crystal	symmetry	method	remark	result
VNa3NF5	#2	r2SCAN+U	-	computed band gap 2.08 eV
pyrochlore TaTlO3	-	PBE	-	formation energy -2.26 eV/atom
BaGeB2O6	#1	r2SCAN	-	mean atomic volume 11.3 Å³/atom
AlCsTe2	#15	r2SCAN+rVV10	-	formation energy -1.00 eV/atom
Na2CoGeO4	Pmn21	r2SCAN+U	the magnetic order is undecided	net magnetization 0.38 μB/atom
Ac3ThPSe5	Pmn21	r2SCAN+rVV10	-	mean atomic volume 29.3 Å³/atom
SrLaInO4	C2/m	r2SCAN	-	net magnetization 0.00 μB/atom
Pb3Pd9Na8	#166	r2SCAN	-	formation energy -0.26 eV/atom